Compound, Space group, Functional, Result
Ti4Ir3Zn, Fmmm, r2SCAN meta-GGA, elastic stiffness C44 86.0 GPa; elastic stiffness C55 63.5 GPa; elastic stiffness C66 96.4 GPa
Co1 Ga1 Ir1 Ti1, F-43m, r2SCAN meta-GGA, mean atomic spin moment of cobalt including its induced spin density 1.17 Bohr magnetons
As1 P1 Sb2 Sc4, P2/m, r2SCAN meta-GGA, electronic density of states N(EF) with SO coupling 0.16 per eV per atom
Bi25FeO40, P23, r2SCAN+U, main component Vzz of the EFG tensor at Fe 0.00 ×10²¹ V/m²
V5IrPt4, P4/mmm, r2SCAN meta-GGA, formation energy -0.6 eV atom⁻¹
C10H8N12O2Zn2, C2/c, r2SCAN+rVV10, avg. Bader vol. (Zn) 11.0 Å3; avg. Bader vol. (C) 8.6 Å3; avg. Bader vol. (O) 15.0 Å3; avg. Bader vol. (N) 13.5 Å3; avg. Bader vol. (H) 4.8 Å3
Ga2 Ni4 Sc1 Ti1, P-6m2, r2SCAN meta-GGA, formation energy -0.5 eV atom⁻¹
SrCuW2O8, P-1, r2SCAN+U, distance to the convex hull 46 meV per atom; calculated density 6.58 g/cm^3